Computed values

With ωB97M-V//ωB97X-D3(BJ), we obtain for gaseous ScCl2(OiPr) (name: dichloro(isopropoxo)scandium) a O 2p share of the orbital emptied by vertical ionization of 54 %, a C 2p share of the orbital emptied by vertical ionization of 16 %, a Cl 3p share of the orbital emptied by vertical ionization of 14 %, a H 1s share of the orbital emptied by vertical ionization of 12 % and a root-mean-square radius of the orbital emptied by vertical ionization of 2.0 Å.
With optB88-vdW//rev-vdW-DF2, we obtain for the reaction Ti(CH3CH(CH3)O)2(NH2)* → Ti(CH3CH(CH3)OH)(CH3CH(CH3)O)(NH)* on N/Ti-terminated TiN(100) (remark: the same calculation in rev-vdW-DF2 missed its lab check) an activation barrier from the adsorbed reactant of 1.81 eV.
With transition-state theory on optB88-vdW//r2SCAN+rVV10, we obtain for the reaction AsH3 → AsH2* + H* on amorphous HfO2 with 6.7 OH per nm² (1.19 nm² cell, gas at 10 Pa) (remark: r2SCAN+rVV10 missed its lab check on sticking probabilities; one patch of a glass that a learned potential made; the product can fall back, so it assumes a further step that takes 1 s; with estimated vibrations) a log10 of the net rate per site in s⁻¹, ignoring competing reactions (150 °C) of -28.5, a log10 of the net rate per site in s⁻¹, ignoring competing reactions (250 °C) of -25.3, a log10 of the net rate per site in s⁻¹, ignoring competing reactions (350 °C) of -23.2 and a log10 of the net rate per site in s⁻¹, ignoring competing reactions (450 °C) of -21.6.
With HSE06-D3(BJ)//r2SCAN+rVV10, we obtain for the reaction O-H* + MoCl5 → O-MoCl4* + HCl on amorphous SiO2 surface with an OH density of 4.1 nm⁻² (1.45 nm² cell) (remark: r2SCAN+rVV10 missed its lab check on barriers; a lower path may exist; one patch of a glass that a learned potential made; the slab has a lower form) an activation barrier (from the adsorbed state) of 0.64 eV and a transition-state energy (relative to the separated reactants) of -0.51 eV.
Calculations on the isolated neutral Ag–Os diatomic system (lowest electronic state found) with scalar-relativistic r2SCAN yield an energy of the next electron configuration found above the lowest (1.1 Å apart) of 0.81 eV, an energy of the next electron configuration found above the lowest (1.2 Å apart) of 0.58 eV, an energy of the next electron configuration found above the lowest (1.3 Å apart) of 0.68 eV, an energy of the next electron configuration found above the lowest (1.4 Å apart) of 0.92 eV, an energy of the next electron configuration found above the lowest (1.5 Å apart) of 0.92 eV and an energy of the next electron configuration found above the lowest (1.6 Å apart) of 0.39 eV.
With PBE0-D3(BJ)//ωB97X-D3(BJ), we obtain for gaseous BCl2(AsH3) (name: (arsine)dichloroboron) (remark: not checked against measurements) a vertical ionization energy of 6.64 eV, an adiabatic ionization energy of 6.09 eV, a vertical electron affinity of 0.21 eV, an adiabatic electron affinity of 0.99 eV and an anion vertical detachment energy of 2.03 eV.
With RPBE-D3//r2SCAN+rVV10, we obtain for SiMe3Cl adsorbed on hydroxylated bixbyite Y2O3(111), with 3.1 bridging OH per nm² (coverage 0.52 per nm², reacted: split into SiC3H9 (on O) and Cl (on Y), 1 Si-Cl bond opened) (remark: not checked against measurements; other products may be lower) a reactive adsorption energy from the gas (negative if exothermic) of -2.70 eV.
Calculations on Al at the Σ5 (001) twist grain boundary in fcc Rh (substituting on the most compressed Rh site, one solute atom per 0.72 nm²) with r²SCAN (remark: this method missed its lab check) yield a segregation energy from a substitutional site in bulk Rh (negative if bound) of -0.02 eV.
With ωB97X-D3(BJ), we obtain for the reactant complex of the gas-phase protolysis MoOF4 + HN(CH3)2 → MoO(N(CH3)2)F3 + HF (singlet) an entropy at 298 K and 1 bar relative to the separated reactants of -168.1 J/(mol K) and a total Hirshfeld charge on the first reactant's atoms of -0.18 e.
Calculations on LuRu3B2 [P6/mmm, No. 191] (r2SCAN structure) with r2SCAN + SOC + Boltzmann transport with a constant mean free path (remark: not checked against measurements) yield a transverse orbital magnetoresistance Δρ/ρ (averaged over three axes, with field times mean free path at 100 T nm) of 1.5 %, a transverse orbital magnetoresistance Δρ/ρ (averaged over three axes, with field times mean free path at 1000 T nm) of 37 %, a longitudinal orbital magnetoresistance Δρ/ρ (averaged over three axes, with field times mean free path at 100 T nm) of 0.73 % and a longitudinal orbital magnetoresistance Δρ/ρ (averaged over three axes, with field times mean free path at 1000 T nm) of 15 %.
With LAK + Boltzmann transport with a constant mean free path, we obtain for AlB2-type ZrB2 (r2SCAN structure) (remark: the same calculation in r2SCAN missed its lab check) an ordinary weak-field Hall coefficient at 295 K (negative if electron-like) (field along a) of -18.1 ×10⁻¹⁰ m³/C, an ordinary weak-field Hall coefficient at 295 K (negative if electron-like) (field along c) of -11.5 ×10⁻¹⁰ m³/C and an ordinary weak-field Hall coefficient at 295 K (negative if electron-like) (averaged over directions) of -15.9 ×10⁻¹⁰ m³/C.
With HSE06, we obtain for Sb_Si in beta-Si3N4 (in its lowest form at each charge) (remark: not checked against measurements) a relaxation volume (charge -1, Fermi level at the valence band top) of 8.8 Å³, a relaxation volume (charge -1, Fermi level at the conduction band bottom) of 6.6 Å³, a slope of the formation energy with tensile biaxial strain in the (001) plane (charge -1, Fermi level at the valence band top) of -330 meV/%, a slope of the formation energy with tensile strain under uniaxial stress along [100] (charge -1, Fermi level at the valence band top, minimum over orientations) of -236 meV/% and a slope of the formation energy with tensile strain under uniaxial stress along [100] (charge -1, Fermi level at the valence band top, maximum over orientations) of 26 meV/%.
Calculations on an In atom (with a share of the trapped electrons; neighbours O at 2.13, 2.14, 2.15, 2.24 and 2.49 Å; nearest metal Ga at 2.92 Å; 2.0 Å from the defect) at an O vacancy (charge 0; the missing O was bonded to 2 In and 2 Ga; nearest metals In at 2.0 Å, In at 2.0 Å, Ga at 2.1 Å, Ga at 2.5 Å and Ga at 3.1 Å) in amorphous InGaO_x (In/Ga = 1/5) with HSE06 on r2SCAN geometries (remark: such values missed their lab check, which had only other elements; a learned potential made the glass) yield a quadrupole coupling C_Q of ¹¹⁵In of 239 MHz and a field-gradient asymmetry η of 0.30.
Calculations on an O atom (bonded to 2 Ga and 1 Zn; 3.03 Å from the defect) at an O vacancy holding one H (charge -1; as H on metal; the missing O was bonded to 3 Ga; nearest metals Ga at 1.8 Å, Ga at 1.9 Å, Ga at 2.3 Å, Zn at 3.1 Å and Zn at 3.2 Å) in amorphous GaZnO_x (Ga/Zn = 1/1) with r²SCAN (remark: not checked against measurements; a learned potential made the glass; metals trap two of the electrons, and in HSE06 such forms are almost never as stable as charge +1; without the cell's charged background, about 0.2 eV higher per unit of positive charge; with the core hole its sign may differ) yield an initial-state O 1s binding-energy shift (relative to its element's mean in the defect-free film) of 0.11 eV and an initial-state O 1s binding-energy shift (relative to the same atom without the defect) of -0.20 eV.
With ωB97M-V/C-PCM//B3LYP-D4, we obtain for the aqueous cleavage of the Ge-O bond of Ge(OH)3-OGe(OH)3 (a cluster model of GeO2) by OH⁻ (3 further explicit waters, etchant at 1 mol/L, associative path) (remark: this method missed its lab check) a Gibbs energy barrier at 25 °C (largest rise from the reactants or any minimum reached first) of 40.8 kJ/mol and a log10 of the Eyring rate per bond in s⁻¹ (25 °C, 1 mol/L of etchant) of 5.7.
Calculations on O vacancy in amorphous In–Ga–Zn–O with a cation ratio In:Ga:Zn of 1:3:2 (Fermi level at the conduction band minimum, against ½O2) with HSE06 (relaxed in HSE06) (remark: a learned potential made the glass; not checked against measurements) yield a standard deviation over samples of the formation energy at the most stable site (charge +2) of 0.26 eV and a standard deviation over samples of the formation energy at the most stable site (charge 0) of 0.23 eV.
Calculations on an O atom (bonded to 2 In and 1 Ga; 2.23 Å from the defect) at interstitial H (charge +1; as a hydroxyl; nearest metals Ga at 2.5 Å, Ga at 2.6 Å, In at 2.7 Å, In at 3.0 Å and In at 3.0 Å) in amorphous InGaO_x (In/Ga = 1/1) with r²SCAN (remark: not checked against measurements; a learned potential made the glass; without the cell's charged background, about 0.2 eV higher per unit of positive charge; with the core hole its sign may differ) yield an initial-state O 1s binding-energy shift (relative to its element's mean in the defect-free film) of 0.01 eV and an initial-state O 1s binding-energy shift (relative to the same atom without the defect) of 0.27 eV.
With B2GP-PLYP-D3(BJ)//ωB97X-D3(BJ), we obtain for the gas-phase dissociative ionization e⁻ + AlH2(OiPr) → AlH(OiPr)⁺ + H + 2 e⁻ (remark: not checked against measurements) a thermochemical threshold energy at 0 K of 10.13 eV.
Calculations on a free-standing 1.48 nm thick (110) film of IrAl [Pm-3m] (7 atomic layers, 300 K, current along [1-10]) with PBEsol on rescaled r2SCAN geometries (remark: not checked against measurements) yield a ballistic conductance per width (Fermi level shifted by -0.2 eV) of 6.98 G₀/nm, a ballistic conductance per width (Fermi level shifted by -0.1 eV) of 6.96 G₀/nm, a ballistic conductance per width (Fermi level shifted by +0.1 eV) of 6.76 G₀/nm and a ballistic conductance per width (Fermi level shifted by +0.2 eV) of 6.60 G₀/nm.
Calculations on O/Al3Lu(111) (L1_2, 1 adatom/cell) (120 Å² surface cell) with r²SCAN yield a mean Al-O bond length between added atoms and the substrate of 1.82 Å and a mean Lu-O bond length between added atoms and the substrate of 2.13 Å.
With r²SCAN, we obtain for layered hexagonal (held flat) Zn0.67Mg0.33O with Ga on 12.5% of the cation sites and compensating vacancies on 6.25% of the cation sites (stress-free, one quasi-random Zn23Mg16Ga6O48 cell) (remark: the same calculation in HSE06 missed its lab check) a calculated band gap (counting any defect levels) of 1.78 eV.
With transition-state theory on optB88-vdW//r2SCAN+rVV10, we obtain for the reaction O-H* + RuCpEt(CO)2 → O-RuEt(CO)2* + CpH (RuCpEt(CO)2 = dicarbonyl(cyclopentadienyl)(ethyl)ruthenium) on amorphous Ta2O5 surface with an OH density of 4.7 nm⁻² (1.27 nm² cell, gas at 10 Pa) (remark: r2SCAN+rVV10 missed its lab check on sticking probabilities; one patch of a glass that a learned potential made; the slab has a lower form; with estimated vibrations) a log10 of the rate constant of the reaction from the adsorbed state in s⁻¹ (250 °C) of 0.3.
Calculations on fluorine trapped by the nickel vacancy in NiAl [Pm-3m, No. 221] with RPBE on rescaled r2SCAN geometries (remark: not checked against measurements) yield a log10 of the vacancies per host atom needed to trap half of the F (100 °C) of -27.0, a log10 of the vacancies per host atom needed to trap half of the F (400 °C) of -15.3 and a log10 of the vacancies per host atom needed to trap half of the F (800 °C) of -9.9.
With ωB97M-V//ωB97X-D3(BJ), we obtain for the gas-phase dissociative ionization e⁻ + ZrCl2(OMe) → ZrCl2 + OCH3⁺ (rearranged) + 2 e⁻ (remark: not checked against measurements) a thermochemical threshold energy at 0 K of 12.41 eV.